Simulation summary

Crystal	Space group	System	Functional	Cell volume per atom [Å³ per atom]
ZrTi3Si4	Cm, no. 8	uniaxial strain ε = +2% along [100]	r2SCAN+D3(BJ)	15.4
GaAl2BAs4	P3m1, no. 156	-	r2SCAN-L	20.7